Computed values

Si(100)-(2×1), with one Cl on each dimer atom, one impact of a neutral 25 eV Ar atom, incident along the normal, aimed at a point 0.1 Å from the middle of the widest gap between the top atoms, on a line that passes 1.90 Å from Si 1.2 Å below the top and 0.15 Å from Si 2.5 Å below the top, slab at 0 K, depths below the host's highest atom, negative above it by r²SCAN molecular dynamics (remark: one trajectory, not a mean) → kinetic energy (KE) of the bombarding particle after 37.3 fs 23.66 eV, kinetic energy (KE) of the bombarding particle after 43.4 fs 21.50 eV, kinetic energy (KE) of the bombarding particle after 56.9 fs 6.61 eV, kinetic energy (KE) of the bombarding particle after 102.7 fs 0.11 eV, kinetic energy (KE) of the bombarding particle after 268.3 fs 0.36 eV, kinetic energy (KE) of the bombarding particle after 388 fs 0.18 eV
dried a-SiO2 with strained, exposed Si sites and 1.4 free OH/nm², reaction SiH4 → SiH3* + H* (opening one of the surface's Si-O bonds), A = 1.45 nm² per cell by HSE06-D3(BJ)//r²SCAN+rVV10 (remark: not checked against measurements; one patch of a glass that a learned potential made; the slab has a lower form) → reaction energy before product desorption, relative to the separated reactants -1.54 eV
complexation equilibrium [Pt(H2O)4]²⁺ + C3H2O4²⁻ ⇌ [Pt(C3H2O4)(H2O)2] + 2 H2O in water, ligand, in any protonation state: malonate by r²SCAN-D4/SMD//B3LYP-D4 with no outer waters (remark: the same calculation in ωB97M-V/SMD missed its lab check; the method's mean absolute error on like measurements is 8.8 log units; a structure keeps a stray imaginary mode) → log stability constant (log₁₀ K) at 25 °C 28.7
surface dissociation step CH3NH2* + * → CH2NH2* + H* on Al/Sc-terminated Al3Sc(111) by RPBE//rev-vdW-DF2 (remark: not checked against measurements) → ΔEr (each adsorbed species calculated separately) 0.39 eV